Crystal & Space group & System & Theory & Remark & Result & observed \\
\hline
MgZnO2 & Pmmn, no. 59 & Na on the Mg site (site 2 of 2), doped with 25% sodium & DFT-r2SCAN & - & net spin magnetization integrated over the cell 1.002 Bohr magnetons; highest spin magnetic moment among all atomic sites 0.166 Bohr magnetons & - \\
AlCu & R-3m, no. 166 & neutral Cu-on-Al antisite defect, 32 atoms per supercell & DFT-PBE & - & average outward displacement of the defect's nearest neighbors -0.020 Å; largest displacement magnitude among host-lattice atoms 0.054 Å & - \\
LiMg7 & Im-3m, no. 229 & - & DFT-PBE & - & bulk modulus B 32 GPa & - \\
petříčekite (CuSe2) & - & (100) surface plane, 10.0 Å thick film & DFT-PBE & - & near-Fermi-level density of states (DOS, window half-width ≈ 0.2 eV) 0.564 states/eV per atom & - \\
Hg2Al3InTe8 & C2, no. 5 & - & MACE-MPA-0+D3(BJ) (machine-learned potential) & - & bulk modulus B 34 GPa & - \\
Ta2NbW5C2N6 & I4mm, no. 107 & - & revTPSS & doubtful: it includes the strain energy of another functional's geometry & formation energy per atom -0.3 eV atom⁻¹ & - \\
TaNbW2Se8 & Pmm2 & - & PET-OMat-S (machine-learned potential) & doubtful: it includes the strain energy of another functional's geometry & formation energy per atom -0.7 eV atom⁻¹ & - \\
Hf2NbMoN4 & P-6m2, no. 187 & neutral Mo vacancy, 32 atoms per supercell & DFT-PBEsol & - & near-Fermi-level density of states (DOS, window half-width ≈ 0.4 eV) 0.393 states/eV per atom & - \\
NbW3S5Te3 & Cm & - & DFT (LDA) & doubtful: it includes the strain energy of another functional's geometry & enthalpy of mixing ΔH_mix from the Cm end members W4S5Te3 and Nb4S5Te3 3.785 meV/atom & - \\
Sb2S3 & C2/m, no. 12 & two-dimensional structure, 2 monolayers & HSE03 & - & calculated electronic band gap 1.5 eV & bulk Sb2S3 (Pnma): band gap 1.62 eV \\
ilmenite-type LiTaO3 & - & - & DFT-PBE & - & average high-frequency dielectric constant 4.124; directionally averaged long-wavelength refractive index 2.031; birefringence n∥ − n⊥ relative to the optic axis -0.364 & LiTaO3 (R3c): electronic permittivity 4.73 (single crystal, at 500 nm, in the basal plane, square of index near 500 nm, not long-wavelength limit), refractive index 2.18 (single crystal, at 633 nm, listed as n0), size of the birefringence 0.002 (at 632.8 nm) \\
OsRuB4(110) surface & Pmm2, no. 25 & 4.9 Å thick film & DFT-r2SCAN & - & calculated electronic band gap 0.0 eV & - \\
Sn2Si3C4Ge & Cm, no. 8 & neutral Kr at an interstitial site, 30-atom host supercell, chemical potentials taken from the elemental phases & DFT-PBEsol & - & E_form 5.6 eV & - \\
Na6Li2HfO6 & P1, no. 1 & - & SevenNet-0 (machine-learned potential) & - & formation energy per atom -1.9 eV atom⁻¹ & - \\
Ag3Cd(0001) surface & P6_3/mmc, no. 194 & 7.2 Å thick film & RPBE & doubtful & near-Fermi-level density of states (DOS, window half-width ≈ 0.2 eV) 0.279 states/eV per atom & - \\
scheelite-type NaReO4(001) surface & - & 11.5 Å thick film & optB88-vdW & doubtful: it includes the strain energy of another functional's geometry & γ_surf 0.4 J/m2 & - \\
NbS2(001) surface & I4_1/amd, no. 141 & 9.5 Å thick film & PET-MAD-S 1.6 (machine-learned potential) & - & γ_surf 0.7 J/m2 & - \\
Cr3TaCN3(11-20) surface & P3m1, no. 156 & 6.9 Å thick film & DFT-PBE & doubtful: it includes the strain energy of another functional's geometry & γ_surf 2.4 J/m2 & - \\
monoclinic HfO2(001) surface & - & 7.8 Å thick film & TPSS & doubtful: it includes the strain energy of another functional's geometry & γ_surf 1.5 J/m2 & - \\
PbSnPCl & R3m, no. 160 & Se on the P site, substituted fraction x = 1/7 & r2SCAN+rVV10 & - & near-Fermi-level density of states (DOS, window half-width ≈ 0.4 eV) 0.136 states/eV per atom & - \\
V2W2S7Se & Pm, no. 6 & - & optB88-vdW & - & formation energy per atom -1.0 eV atom⁻¹ & - \\
Janus SnSSe & P3m1, no. 156 & two-dimensional structure, 5 monolayers & vdW-DF2 & - & calculated Eg^dir 0.839 eV & - \\
Sc2Y & R-3m, no. 166 & - & DFT-PBEsol & - & formation energy per atom 0.0 eV atom⁻¹ & - \\
NaTiWO4 & P3m1, no. 156 & two-dimensional structure, 1L nanosheet & DFT-HSE06 & - & calculated electronic band gap 0.0 eV & - \\